DFT results

the reaction CH3CHCH2* → CH3CHCH* + H* on Rh(211) | harmonic transition-state theory on RPBE//rev-vdW-DF2 | log10 of the forward rate constant in s⁻¹ (200 °C) 9.8 | log10 of the forward rate constant in s⁻¹ (300 °C) 10.4 | log10 of the forward rate constant in s⁻¹ (400 °C) 10.8 | log10 of the backward rate constant in s⁻¹ (300 °C, per site at unit coverages) 8.7 | log10 of the reaction probability per collision from the gas (300 °C) -0.5
elementary step CH3C(C)CHC(C)CH3* → CH3C(C)CH* + CH3CC* over Ru(0001) in the presence of 2.0 preadsorbed CN species per nm², surface cell area 1.02 nm² | harmonic transition-state theory on r2SCAN+rVV10//rev-vdW-DF2 (remark: the same calculation in rev-vdW-DF2 missed its lab check on clean surfaces' barriers) | log10 of the forward rate constant in s⁻¹ (200 °C) -2.1 | log10 of the forward rate constant in s⁻¹ (300 °C) 0.7 | log10 of the forward rate constant in s⁻¹ (400 °C) 2.6 | log10 of the backward rate constant in s⁻¹ (300 °C, per site at unit coverages) 3.1
CCHCHCHCCHO(ads) → CCCHCHCCHO(ads) + H(ads) on the Mo(111) surface | harmonic transition-state theory on optB88-vdW//rev-vdW-DF2 (remark: the same calculation in rev-vdW-DF2 missed its lab check on barriers) | log10 of the forward rate constant in s⁻¹ (200 °C) 10.5 | log10 of the forward rate constant in s⁻¹ (300 °C) 11.0 | log10 of the forward rate constant in s⁻¹ (400 °C) 11.3 | log10 of the backward rate constant in s⁻¹ (300 °C, per site at unit coverages) 4.4